We ran r2SCAN+rVV10 on Tl2SbAsO6 in P-31c, No. 163 and found that its V/N is 16.4 Å³ per atom.
When Sc4Fe2PdHg in R-3m, No. 166 is calculated with r2SCAN, the computed band gap is 0.00 eV.